Computed values

monoclinic Pb₃Ca₂BaS₆ (space group C2/m) by RS-DDH => computed band gap 2.5 eV
BaMgN12 (space group F222) by HISS => computed band gap 5.0 eV
tetragonal ordered CdS₀.₅Se₀.₅ (space group I-42d) by HSE06 => computed band gap 1.7 eV
trigonal Cd₄S₂SeTe (space group P3m1) by HSE06 => computed band gap 0.8 eV
monoclinic AlBN₂ (space group Cm) by MN15 => computed band gap 5.8 eV
cubic WFePb₂O₆ (space group Fm-3m) by PBEsol+SOC => computed band gap 0.0 eV
tetragonal NbAlO₄ (space group I4₁md), +2.25% shear strain between [001] and [100] by PBEsol => computed band gap 2.1 eV
rhombohedral Ga₃RuCaLi (space group R3m), -1.5% biaxial strain in the (0001) plane by PBEsol+DMFT => computed band gap 0.0 eV
tetragonal Al₂Ir₃Mo (space group P4/mmm) by LDA => computed band gap 0.0 eV
monoclinic ZrTl₂Cl₄IBr (space group Cm), +4.5% biaxial strain in the (001) plane by r²SCAN => computed band gap 2.8 eV
tetragonal Na₂O (space group P4₂/mnm) by HSE06 => computed band gap 2.4 eV
rhombohedral TiSiC₂ (space group R3m), +1% biaxial strain in the (0001) plane by LDA => computed band gap 1.0 eV
rhombohedral TiHf₂Se₆ (space group R-3), +3% biaxial strain in the (0001) plane by vdW-DF3-opt1 (remark: doubtful: the gap is so narrow that the bands may be crossed or inverted) => computed band gap 0.1 eV
tetragonal LuSF (space group P4/nmm) by PBE0+SOC => computed band gap 2.9 eV
monoclinic SnVSSe₃ (space group Cm), on the lattice of ZrSnSSe3 by r²SCAN+rVV10 => computed band gap 0.0 eV
monoclinic Hf₃Sr₂O₈ (space group C2/m) by HSE06 => computed band gap 6.0 eV
rhombohedral AgLuSSe (space group R-3m), -3% biaxial strain in the (11-20) plane by HISS => computed band gap 2.7 eV
orthorhombic ordered In₀.₂₅Al₀.₇₅P (space group Amm2), at 6 GPa by GLLB-SC => computed band gap 2.3 eV
orthorhombic Pt₂Ta (space group Cmcm), -0.75% uniaxial strain along [100] by optB88-vdW => computed band gap 0.0 eV
hexagonal Zn₃PtSc₃Si₂ (space group P-62m) by HSE06 => computed band gap 0.0 eV
orthorhombic Ta₃P₅ (space group Cmcm), -1.5% biaxial strain in the (010) plane by TM => computed band gap 0.0 eV
Cu2ZnPbSe4 (space group I-4), at 6 GPa by HISS (remark: doubtful) => computed band gap 0.7 eV
tetragonal B₂NP (space group I-42d), +2% uniaxial strain along [100] by M06-SX => computed band gap 3.2 eV
triclinic Zr₂Hf₄Mg₃N₃ (space group P-1) by r²SCAN => computed band gap 0.0 eV